Crystal, Symmetry, System, Theory, Remark, Result
an isolated pair of neutral Cd and Hf atoms, -, "lowest electronic state found, spin-unrestricted", scalar-relativistic r2SCAN, -, S² expectation value at an internuclear distance of 0.9 Å 6.02; S² expectation value at an internuclear distance of 1 Å 6.02; S² expectation value at an internuclear distance of 1.1 Å 6.03; S² expectation value at an internuclear distance of 1.2 Å 6.03; S² expectation value at an internuclear distance of 1.3 Å 6.01; S² expectation value at an internuclear distance of 1.4 Å 6.01
interstitial N at the coincidence interface of Al3Sc(111) with N-terminated WC-type TaN(0001), -, "one solute atom per 0.87 nm², matched at 1:4 surface cells, rotated by 0°, TaN strained by -1.6% and -1.6%", DFT-r2SCAN, "not checked against measurements; an idealized interface, with no sites tried inside the TaN; the conductor would break within itself first; the fracture surfaces are metastable", "E_seg^FS, interstitial solute from bulk Al3Sc to the TaN fracture surface (negative = bound) 1.33 eV"
"Hf0.5Zr0.5O2:Y (Pca2₁, 6.25% cation-site substitution, 1.56% of O sites vacant for charge balance)", -, "(111) film at +1% biaxial strain, one quasi-random Hf15Zr15Y2O63 cell, single domain, axis 1 the long one and 3 along the polarization as counted from fluorite", r2SCAN+rVV10, not checked against measurements, piezoelectric coefficient e33 -1.27 C m⁻²; piezoelectric coefficient e31 -1.57 C m⁻²; piezoelectric coefficient e32 -1.61 C m⁻²; piezoelectric coefficient e15 -0.23 C m⁻²; piezoelectric coefficient e24 0.66 C m⁻²
Nb5Ni4P4, I4/m, r2SCAN structure, LAK, -, Fermi velocity averaged over the Fermi surface 2.80 ×10⁵ m/s
Sn⁻ formation from gaseous Sn(NH2) by electron attachment with loss of neutral NH2, -, -, CCSD(T)//ωB97X-D3(BJ), not checked against measurements, thermochemical threshold at 0 K 1.77 eV
amorphous SiO2 with 4.1 OH per nm², -, "etch step (*O)2SiF2 + HF(g) + MeOH(g) → (*O)SiF3 + *OH + CH3OH(g) (HF breaking the Si-O back bond, with MeOH as the proton's relay; once the site has reacted with 1 HF), at the Si that starts bonded to F at 1.57, F at 1.58, O at 1.60 and O at 1.61 Å, whose 1.61 Å bond breaks, 1.45 nm² cell", HSE06-D3(BJ)//r2SCAN+rVV10, "one patch of a glass that a learned potential made; one site of one small amorphous model; the surface is metastable, as it has a lower form", "calculated electronic band gap of the thin slab prior to the step, with surface states included 7.42 eV; slab HOMO energy vs. vacuum before the reaction step -8.96 eV; slab conduction band minimum (CBM) including surface states, relative to vacuum, before reaction -1.54 eV; calculated thin-slab E_gap incl. surface states after reaction and desorption of any volatile product 7.51 eV; vacuum-aligned highest occupied level of the product slab, free of gaseous products -9.12 eV; lowest unoccupied energy level of the slab relative to vacuum after the reaction step and removal of any gaseous product -1.62 eV"
β-Si3N4, P63/m, "nitrogen vacancy complexed with a magnesium dopant on a silicon site, on the N site with 3 Si neighbours at a mean 1.73 Å, net spin 1 μB at charge 0 and 0 μB at charge -1", r2SCAN + one-dimensional multiphonon theory with HSE06 coupling, "one charge is never the lowest (negative U); from an extrapolated curve; near or past the s-wave limit, so it only shows fast capture; such values missed their lab check badly, and real capture can be far faster", hole capture cross section by direct multiphonon emission at 300 K for the defect in charge state -1 1e-15 cm²
free pair of neutral manganese and silver atoms, -, "lowest electronic state found, spin-unrestricted", scalar-relativistic r2SCAN, -, S² expectation value at an internuclear distance of 2 Å 12.03; S² expectation value at an internuclear distance of 2.2 Å 12.03; S² expectation value at an internuclear distance of 2.4 Å 12.02
gas-phase dissociation ZnCl(OSiH3)⁺ → ZnCl + SiH3O⁺ (rearranged), -, -, ωB97M-V//ωB97X-D3(BJ), not checked against measurements, ΔE of dissociation at 0 K 0.15 eV
F-containing a-Al2O3 with 0.9 HF/nm² adsorbed (rearranged structure), -, "removal of one surface atom as AlF3(g), 1.11 nm² cell", rev-vdW-DF2//r2SCAN+rVV10, "not checked against measurements; a rebuilt layer, which a real surface needn't reach; an upper bound; one patch of a glass that a learned potential made", "removal energy at the easiest site found, with any ligands taken from the surface 3.83 eV"
gaseous SiMe(NC4H8), -, name: methyl(pyrrolidino)silicon, CCSD(T)//ωB97X-D3(BJ), not checked against measurements; more diffuse functions might bind the anion more; the ion is at best metastable, adiabatic electron affinity (AEA) -0.11 eV; negative-ion vertical detachment energy 0.20 eV
gas-phase dissociative ionization e⁻ + Ru(iPrCp) → Ru⁺ + iPrCp + 2 e⁻, -, -, r2SCAN-D4//ωB97X-D3(BJ), not checked against measurements; an atom's spin-orbit lowering may be too small, thermochemical threshold at 0 K 10.62 eV
single Ni adatom on one-layer MoSe2, -, unreacted with the surface, r2SCAN+rVV10, this method missed its lab check, energy required to remove the adatom from the surface to vacuum as a free atom 2.84 eV
otherwise clean pseudomorphic Si0.5Ge0.5(001)-2×1 on Si (−2.0% in-plane strain), -, "reaction H* + H* → H2(g) (recombinative desorption) at neighbouring atoms of two dimers in one row (Ge-H and Ge-H), 2.36 nm² cell", RPBE//r2SCAN+rVV10, "r2SCAN+rVV10 missed its lab check on barriers; a state with two lone dangling bonds may have a lower, spin-polarized form; one random arrangement of the alloy", "activation energy Ea 1.21 eV; Eb,rev referenced to the adsorbed products 0.71 eV"
Ru(0001)-(2×2) with 0.25 ML of O in hcp sites, -, "C atom (bonded to 3 H and C; 2.4 Å above the adsorbate-free surface's top heavy atom) of intact adsorbed C2H6, coverage 0.99 per nm²", r2SCAN ΔSCF on r2SCAN+rVV10 geometries, not checked against measurements, "C 1s binding energy shift with respect to C bound to 3 H and another C in gaseous C2H6 (adsorbate-free surface's work function added) -1.14 eV; C 1s core-level shift in the initial-state approximation (referenced to C bonded to 3 H and C in gas-phase C2H6, with the pre-adsorption work function added) 0.82 eV; final-state relaxation component of the C 1s chemical shift referenced to C bonded to 3 H and C in the free C2H6 molecule after adding the work function of the surface without the adsorbate -1.96 eV"
H interstitial at the Σ3 (112)[1-10] symmetric tilt grain boundary of CsCl-type NiAl, -, 4.98 solute atoms per nm², DFT-r2SCAN, -, "shortest H-Ni contact 1.58 angstrom; net atomic charge of the H solute from Bader analysis -0.62 e; grain boundary expansion relative to the clean boundary, measured along the boundary normal 0.06 angstrom"